Computed values

dication [Ca(H₂O)₈]²⁺ in water, eight-coordinate square antiprism, spin singlet by B3LYP-D4/C-PCM with 12 explicit outer waters => Ca–water bond distance (avg.) 2.514 Å, hydrogen-bond number N_HB (donor: solute, acceptor: outer waters) 13, number of H-bonds accepted from outer-shell waters 5